{"formula": "interstitially incorporated O close to where an amorphous HfO2 film meets a single layer of WS2", "case": "0.3 Å into the monolayer WS2 from interface 1, bonded to 3 Hf at charge +1, bonded to 3 Hf at charge -2", "xc": "HSE06+D3(BJ)", "remark": "one site in one model; one charge is only metastable; the glass itself may hold the carrier; includes a wider rearrangement of the stack; the defect moves or rebonds away from this site; not converged with the cell's size; its depth differs with its charge; this method missed its lab check; includes rebonding", "optical (+1 → 0) transition level above the monolayer WS2 VBM [eV]": 1.74, "Franck-Condon shift in the final state of the +1 → 0 charge transition [eV]": 2.70, "mass-weighted structural difference between the equilibrium geometries in charge states +1 and 0 [amu^½ Å]": 29.0}